Calculated properties

formula  case  functional  remark  result
hydroxylated α-cristobalite SiO₂(101) (single silanols, 4.9 OH/nm²)  I atom (in H2HfI2N; bonded to Hf; one of 2 alike) of the adsorbed product of the step O-HfI3* + NH3 → O-HfI2(NH2)* + HI (earlier: HfI4 binds at O-H and loses I as HI), coverage 0.61 × 10¹⁴ cm⁻²  HSE06 ΔSCF on r2SCAN+rVV10 geometries  its lab check passed, but had no case like this; the product may have lower forms  binding energy Eb of the iodine 3d5/2 level with respect to the vacuum level of the surface without adsorbates (calibrated to one measured line) 625.33 eV
clean RuAl(110) slab  I atom (bonded to 2 Ru and Al of the surface) of reacted SiH2I2 (split into SiH (on Ru), H (on Ru), I (on Ru) and I (on Al and Ru)), coverage 1.00 × 10¹⁴ cm⁻²  PBEsol ΔSCF on r2SCAN+rVV10 geometries  its lab check passed, but had no case like this; other products may be lower  iodine 3d5/2 electron binding energy below the Fermi level after calibration against a single experimental peak 619.62 eV
HfO₂(1̄11) (monoclinic, fluorinated, F coverage 18.3 nm⁻²)  I atom (bonded to Hf of the surface) of reacted HfI4 (split into HfI3 (on F) and I (on Hf)), coverage 0.76 × 10¹⁴ cm⁻²  HSE06 ΔSCF on r2SCAN+rVV10 geometries  its lab check passed, but had no case like this; the surface is metastable, as it has a lower form; other products may be lower  binding energy Eb of the iodine 3d5/2 level with respect to the vacuum level of the surface without adsorbates (calibrated to one measured line) 625.23 eV
clean NiSi(010) surface (indexed in Pnma with b as the shortest axis)  I atom (bonded to Si and Ni of the surface; one of 2 alike) of reacted SiI4 (split into I2Si (on Ni and Si) and 2 × I (on Ni and Si)), coverage 0.89 × 10¹⁴ cm⁻²  r2SCAN ΔSCF on r2SCAN+rVV10 geometries  its lab check passed, but had no case like this; the thin slab distorts; the surface is metastable, as it has a lower form; other products may be lower  iodine 3d5/2 electron binding energy below the Fermi level after calibration against a single experimental peak 619.49 eV
clean (0001)-oriented α-Al₂O₃ surface  I atom (in I3Ti; bonded to Ti, and to Al of the surface; one of 3 alike) of reacted TiI4 (split into I3Ti (on Al and O) and I (on Al)), coverage 0.73 × 10¹⁴ cm⁻²  PBEsol ΔSCF on r2SCAN+rVV10 geometries  its lab check passed, but had no case like this; other products may be lower; less sure, as electrons probably drifted into a level that the hole pulls down  binding energy Eb of the iodine 3d5/2 level with respect to the vacuum level of the surface without adsorbates (calibrated to one measured line) 625.34 eV
clean Ru(0001)  I atom (bonded to H, and to Ru of the surface) of intact adsorbed HI, coverage 0.99 × 10¹⁴ cm⁻²  r2SCAN ΔSCF on r2SCAN+rVV10 geometries  its lab check passed, but had no case like this; at best metastable, as a reacted form is lower  iodine 3d5/2 electron binding energy below the Fermi level after calibration against a single experimental peak 620.73 eV
Si(100)-p(2×2) (clean, buckled dimers)  I atom (bonded to Si of the surface) of reacted TiI4 (split into I3Ti (on Si) and I (on Si)), coverage 0.85 × 10¹⁴ cm⁻²  r2SCAN ΔSCF on r2SCAN+rVV10 geometries  its lab check passed, but had no case like this; other products may be lower  binding energy Eb of the iodine 3d5/2 level with respect to the vacuum level of the surface without adsorbates (calibrated to one measured line) 624.43 eV
Ir(111)-(2×2)-O (θ = 1/4, fcc sites)  I atom (bonded to Hf, and to 3 Ir of the surface) of intact adsorbed HfI4, coverage 0.98 × 10¹⁴ cm⁻²  RPBE ΔSCF on r2SCAN+rVV10 geometries  its lab check passed, but had no case like this; partly dissociated, with a bond stretched by over 18%; at best metastable, as a reacted form is lower; a bond of the surface opens  iodine 3d5/2 electron binding energy below the Fermi level after calibration against a single experimental peak 619.76 eV
clean Cu(111)  I atom (in ISi; bonded to Si) of reacted SiI4 (split into ISi (on Cu) and 3 × I (on Cu)), coverage 1.14 × 10¹⁴ cm⁻²  PBEsol ΔSCF on r2SCAN+rVV10 geometries  its lab check passed, but had no case like this; other products may be lower; a charge-transfer final state, so the main line may lie higher  iodine 3d5/2 electron binding energy below the Fermi level after calibration against a single experimental peak 619.61 eV